{"formula": "gaseous WH2Cl4", "case": "name: tetrachlorodihydridotungsten", "xc": "binary-encounter-Bethe (BEB) theory on Hartree-Fock orbitals with an ωB97M-V threshold", "remark": "not checked against measurements; Hartree-Fock's electronic state may differ from DFT's", "electron-impact TICS at 100 eV [Å²]": 16.2, "electron-impact TICS at 200 eV [Å²]": 12.7, "electron-impact TICS at 500 eV [Å²]": 7.36, "electron-impact TICS at 1000 eV [Å²]": 4.44}
{"formula": "gaseous Zn(GeH3)Cl", "case": "name: chloro(germyl)zinc", "xc": "binary-encounter-Bethe (BEB) theory on Hartree-Fock orbitals with an ωB97M-V threshold", "remark": "not checked against measurements", "electron-impact TICS at 100 eV [Å²]": 9.88, "electron-impact TICS at 200 eV [Å²]": 7.75, "electron-impact TICS at 500 eV [Å²]": 4.67, "electron-impact TICS at 1000 eV [Å²]": 2.90}
{"formula": "gaseous IrO4", "case": "name: iridium tetroxide", "xc": "binary-encounter-Bethe (BEB) theory on Hartree-Fock orbitals with an ωB97M-V threshold", "remark": "not checked against measurements; its ionization threshold is unsure; Hartree-Fock's electronic state may differ from DFT's", "electron-impact TICS at 100 eV [Å²]": 8.58, "electron-impact TICS at 200 eV [Å²]": 7.70, "electron-impact TICS at 500 eV [Å²]": 4.99, "electron-impact TICS at 1000 eV [Å²]": 3.15}
{"formula": "gaseous SiMe3(NCO)", "case": "name: (isocyanato)trimethylsilane", "xc": "binary-encounter-Bethe (BEB) theory on Hartree-Fock orbitals with an ωB97M-V threshold", "remark": "not checked against measurements", "electron-impact TICS at 100 eV [Å²]": 15.2, "electron-impact TICS at 200 eV [Å²]": 12.3, "electron-impact TICS at 500 eV [Å²]": 7.26, "electron-impact TICS at 1000 eV [Å²]": 4.42}
{"formula": "gaseous VO2(OH)", "case": "name: hydroxodioxovanadium", "xc": "binary-encounter-Bethe (BEB) theory on Hartree-Fock orbitals with an ωB97M-V threshold", "remark": "not checked against measurements; its ionization threshold is unsure; Hartree-Fock's electronic state may differ from DFT's", "electron-impact TICS at 100 eV [Å²]": 7.32, "electron-impact TICS at 200 eV [Å²]": 6.48, "electron-impact TICS at 500 eV [Å²]": 4.16, "electron-impact TICS at 1000 eV [Å²]": 2.62}
{"formula": "gaseous Ge(NCO)4", "case": "name: tetrakis(isocyanato)germane", "xc": "binary-encounter-Bethe (BEB) theory on Hartree-Fock orbitals with an ωB97M-V threshold", "remark": "not checked against measurements", "electron-impact TICS at 100 eV [Å²]": 17.2, "electron-impact TICS at 200 eV [Å²]": 14.9, "electron-impact TICS at 500 eV [Å²]": 9.34, "electron-impact TICS at 1000 eV [Å²]": 5.82}
{"formula": "gaseous InCl2(OMe)", "case": "name: dichloro(methoxo)indium", "xc": "binary-encounter-Bethe (BEB) theory on Hartree-Fock orbitals with an ωB97M-V threshold", "remark": "not checked against measurements", "electron-impact TICS at 100 eV [Å²]": 13.7, "electron-impact TICS at 200 eV [Å²]": 11.2, "electron-impact TICS at 500 eV [Å²]": 6.79, "electron-impact TICS at 1000 eV [Å²]": 4.18}
{"formula": "gaseous InBr3(SMe2)", "case": "name: tribromo(dimethyl sulfide)indium", "xc": "binary-encounter-Bethe (BEB) theory on Hartree-Fock orbitals with an ωB97M-V threshold", "remark": "not checked against measurements", "electron-impact TICS at 100 eV [Å²]": 23.1, "electron-impact TICS at 200 eV [Å²]": 17.8, "electron-impact TICS at 500 eV [Å²]": 10.3, "electron-impact TICS at 1000 eV [Å²]": 6.22}
{"formula": "gaseous RuF2Cl2", "case": "name: dichlorodifluororuthenium", "xc": "binary-encounter-Bethe (BEB) theory on Hartree-Fock orbitals with an ωB97M-V threshold", "remark": "not checked against measurements; Hartree-Fock's electronic state may differ from DFT's; a ground state's spin is unsure", "electron-impact TICS at 100 eV [Å²]": 11.1, "electron-impact TICS at 200 eV [Å²]": 9.50, "electron-impact TICS at 500 eV [Å²]": 5.93, "electron-impact TICS at 1000 eV [Å²]": 3.69}
{"formula": "gaseous TiCl3I", "case": "name: trichloroiodotitanium", "xc": "binary-encounter-Bethe (BEB) theory on Hartree-Fock orbitals with an ωB97M-V threshold", "remark": "not checked against measurements; Hartree-Fock's electronic state may differ from DFT's", "electron-impact TICS at 100 eV [Å²]": 15.8, "electron-impact TICS at 200 eV [Å²]": 12.2, "electron-impact TICS at 500 eV [Å²]": 7.00, "electron-impact TICS at 1000 eV [Å²]": 4.20}
{"formula": "gaseous SiOClBr", "case": "name: bromochlorooxosilicon", "xc": "binary-encounter-Bethe (BEB) theory on Hartree-Fock orbitals with an ωB97M-V threshold", "remark": "not checked against measurements", "electron-impact TICS at 100 eV [Å²]": 9.86, "electron-impact TICS at 200 eV [Å²]": 7.82, "electron-impact TICS at 500 eV [Å²]": 4.57, "electron-impact TICS at 1000 eV [Å²]": 2.76}
{"formula": "gaseous InFI2", "case": "name: fluorodiiodoindium", "xc": "binary-encounter-Bethe (BEB) theory on Hartree-Fock orbitals with an ωB97M-V threshold", "remark": "not checked against measurements", "electron-impact TICS at 100 eV [Å²]": 13.1, "electron-impact TICS at 200 eV [Å²]": 10.2, "electron-impact TICS at 500 eV [Å²]": 6.06, "electron-impact TICS at 1000 eV [Å²]": 3.70}
{"formula": "gaseous SnCl3(OAc)", "case": "name: (acetato)trichlorotin", "xc": "binary-encounter-Bethe (BEB) theory on Hartree-Fock orbitals with an ωB97M-V threshold", "remark": "not checked against measurements", "electron-impact TICS at 100 eV [Å²]": 17.8, "electron-impact TICS at 200 eV [Å²]": 14.3, "electron-impact TICS at 500 eV [Å²]": 8.45, "electron-impact TICS at 1000 eV [Å²]": 5.14}
{"formula": "gaseous AlCl3(OH2)", "case": "name: aquatrichloroaluminium", "xc": "binary-encounter-Bethe (BEB) theory on Hartree-Fock orbitals with an ωB97M-V threshold", "remark": "not checked against measurements", "electron-impact TICS at 100 eV [Å²]": 13.3, "electron-impact TICS at 200 eV [Å²]": 10.4, "electron-impact TICS at 500 eV [Å²]": 6.00, "electron-impact TICS at 1000 eV [Å²]": 3.61}
{"formula": "gaseous ScCl3(NH3)", "case": "name: amminetrichloroscandium", "xc": "binary-encounter-Bethe (BEB) theory on Hartree-Fock orbitals with an ωB97M-V threshold", "remark": "not checked against measurements; Hartree-Fock's electronic state may differ from DFT's", "electron-impact TICS at 100 eV [Å²]": 14.7, "electron-impact TICS at 200 eV [Å²]": 11.6, "electron-impact TICS at 500 eV [Å²]": 6.72, "electron-impact TICS at 1000 eV [Å²]": 4.06}
{"formula": "gaseous NbCl5(AsH3)", "case": "name: (arsine)pentachloroniobium", "xc": "binary-encounter-Bethe (BEB) theory on Hartree-Fock orbitals with an ωB97M-V threshold", "remark": "not checked against measurements; Hartree-Fock's electronic state may differ from DFT's", "electron-impact TICS at 100 eV [Å²]": 22.3, "electron-impact TICS at 200 eV [Å²]": 17.3, "electron-impact TICS at 500 eV [Å²]": 9.97, "electron-impact TICS at 1000 eV [Å²]": 5.99}
{"formula": "gaseous SbCl3(OH2)", "case": "name: aquatrichloroantimony", "xc": "binary-encounter-Bethe (BEB) theory on Hartree-Fock orbitals with an ωB97M-V threshold", "remark": "not checked against measurements", "electron-impact TICS at 100 eV [Å²]": 14.6, "electron-impact TICS at 200 eV [Å²]": 11.4, "electron-impact TICS at 500 eV [Å²]": 6.56, "electron-impact TICS at 1000 eV [Å²]": 3.94}
{"formula": "gaseous YCl2(OEt)", "case": "name: dichloro(ethoxo)yttrium", "xc": "binary-encounter-Bethe (BEB) theory on Hartree-Fock orbitals with an ωB97M-V threshold", "remark": "not checked against measurements; Hartree-Fock's electronic state may differ from DFT's", "electron-impact TICS at 100 eV [Å²]": 16.4, "electron-impact TICS at 200 eV [Å²]": 13.1, "electron-impact TICS at 500 eV [Å²]": 7.68, "electron-impact TICS at 1000 eV [Å²]": 4.65}
{"formula": "gaseous AsO2I", "case": "name: iododioxoarsenic", "xc": "binary-encounter-Bethe (BEB) theory on Hartree-Fock orbitals with an ωB97M-V threshold", "remark": "not checked against measurements", "electron-impact TICS at 100 eV [Å²]": 9.39, "electron-impact TICS at 200 eV [Å²]": 7.52, "electron-impact TICS at 500 eV [Å²]": 4.45, "electron-impact TICS at 1000 eV [Å²]": 2.71}
{"formula": "gaseous GeCl3(NH2)", "case": "name: aminotrichlorogermane", "xc": "binary-encounter-Bethe (BEB) theory on Hartree-Fock orbitals with an ωB97M-V threshold", "remark": "not checked against measurements", "electron-impact TICS at 100 eV [Å²]": 13.5, "electron-impact TICS at 200 eV [Å²]": 10.6, "electron-impact TICS at 500 eV [Å²]": 6.10, "electron-impact TICS at 1000 eV [Å²]": 3.67}
{"formula": "gaseous YCl2(OiPr)", "case": "name: dichloro(isopropoxo)yttrium", "xc": "binary-encounter-Bethe (BEB) theory on Hartree-Fock orbitals with an ωB97M-V threshold", "remark": "not checked against measurements; Hartree-Fock's electronic state may differ from DFT's", "electron-impact TICS at 100 eV [Å²]": 18.8, "electron-impact TICS at 200 eV [Å²]": 15.0, "electron-impact TICS at 500 eV [Å²]": 8.80, "electron-impact TICS at 1000 eV [Å²]": 5.33}
{"formula": "gaseous CH3Cl", "case": "name: chloromethane", "xc": "binary-encounter-Bethe (BEB) theory on Hartree-Fock orbitals with an ωB97M-V threshold", "remark": "not checked against measurements", "electron-impact TICS at 100 eV [Å²]": 6.13, "electron-impact TICS at 200 eV [Å²]": 4.77, "electron-impact TICS at 500 eV [Å²]": 2.74, "electron-impact TICS at 1000 eV [Å²]": 1.65}
{"formula": "gaseous ZrOCl2", "case": "name: dichlorooxozirconium", "xc": "binary-encounter-Bethe (BEB) theory on Hartree-Fock orbitals with an ωB97M-V threshold", "remark": "not checked against measurements; Hartree-Fock's electronic state may differ from DFT's", "electron-impact TICS at 100 eV [Å²]": 11.1, "electron-impact TICS at 200 eV [Å²]": 8.90, "electron-impact TICS at 500 eV [Å²]": 5.26, "electron-impact TICS at 1000 eV [Å²]": 3.20}
{"formula": "gaseous ZrCl3(OEt)", "case": "name: trichloro(ethoxo)zirconium", "xc": "binary-encounter-Bethe (BEB) theory on Hartree-Fock orbitals with an ωB97M-V threshold", "remark": "not checked against measurements; Hartree-Fock's electronic state may differ from DFT's", "electron-impact TICS at 100 eV [Å²]": 18.9, "electron-impact TICS at 200 eV [Å²]": 15.0, "electron-impact TICS at 500 eV [Å²]": 8.83, "electron-impact TICS at 1000 eV [Å²]": 5.35}
{"formula": "gaseous Ga(GeH3)Cl2", "case": "name: dichloro(germyl)gallium", "xc": "binary-encounter-Bethe (BEB) theory on Hartree-Fock orbitals with an ωB97M-V threshold", "remark": "not checked against measurements", "electron-impact TICS at 100 eV [Å²]": 12.5, "electron-impact TICS at 200 eV [Å²]": 9.73, "electron-impact TICS at 500 eV [Å²]": 5.72, "electron-impact TICS at 1000 eV [Å²]": 3.51}
{"formula": "gaseous As(OH)3", "case": "name: trihydroxyarsine", "xc": "binary-encounter-Bethe (BEB) theory on Hartree-Fock orbitals with an ωB97M-V threshold", "remark": "not checked against measurements", "electron-impact TICS at 100 eV [Å²]": 8.10, "electron-impact TICS at 200 eV [Å²]": 6.86, "electron-impact TICS at 500 eV [Å²]": 4.24, "electron-impact TICS at 1000 eV [Å²]": 2.62}
{"formula": "gaseous HNO", "case": "name: nitroxyl", "xc": "binary-encounter-Bethe (BEB) theory on Hartree-Fock orbitals with an ωB97M-V threshold", "remark": "not checked against measurements", "electron-impact TICS at 100 eV [Å²]": 3.37, "electron-impact TICS at 200 eV [Å²]": 2.92, "electron-impact TICS at 500 eV [Å²]": 1.84, "electron-impact TICS at 1000 eV [Å²]": 1.14}
{"formula": "gaseous EtOH", "case": "name: ethanol", "xc": "binary-encounter-Bethe (BEB) theory on Hartree-Fock orbitals with an ωB97M-V threshold", "remark": "not checked against measurements", "electron-impact TICS at 100 eV [Å²]": 7.21, "electron-impact TICS at 200 eV [Å²]": 5.91, "electron-impact TICS at 500 eV [Å²]": 3.55, "electron-impact TICS at 1000 eV [Å²]": 2.17}
{"formula": "gaseous BH2(NCO)", "case": "name: (isocyanato)borane", "xc": "binary-encounter-Bethe (BEB) theory on Hartree-Fock orbitals with an ωB97M-V threshold", "remark": "not checked against measurements", "electron-impact TICS at 100 eV [Å²]": 6.38, "electron-impact TICS at 200 eV [Å²]": 5.32, "electron-impact TICS at 500 eV [Å²]": 3.24, "electron-impact TICS at 1000 eV [Å²]": 2.00}
{"formula": "gaseous CoCl2Br", "case": "name: bromodichlorocobalt", "xc": "binary-encounter-Bethe (BEB) theory on Hartree-Fock orbitals with an ωB97M-V threshold", "remark": "not checked against measurements; Hartree-Fock's electronic state may differ from DFT's", "electron-impact TICS at 100 eV [Å²]": 11.6, "electron-impact TICS at 200 eV [Å²]": 9.19, "electron-impact TICS at 500 eV [Å²]": 5.47, "electron-impact TICS at 1000 eV [Å²]": 3.35}
{"formula": "gaseous NiOCl", "case": "name: chlorooxonickel", "xc": "binary-encounter-Bethe (BEB) theory on Hartree-Fock orbitals with an ωB97M-V threshold", "remark": "not checked against measurements; its ionization threshold is unsure; Hartree-Fock's electronic state may differ from DFT's", "electron-impact TICS at 100 eV [Å²]": 7.06, "electron-impact TICS at 200 eV [Å²]": 6.02, "electron-impact TICS at 500 eV [Å²]": 3.86, "electron-impact TICS at 1000 eV [Å²]": 2.45}
{"formula": "gaseous WOCl4", "case": "name: tetrachlorooxotungsten", "xc": "binary-encounter-Bethe (BEB) theory on Hartree-Fock orbitals with an ωB97M-V threshold", "remark": "not checked against measurements; Hartree-Fock's electronic state may differ from DFT's", "electron-impact TICS at 100 eV [Å²]": 15.8, "electron-impact TICS at 200 eV [Å²]": 12.7, "electron-impact TICS at 500 eV [Å²]": 7.48, "electron-impact TICS at 1000 eV [Å²]": 4.55}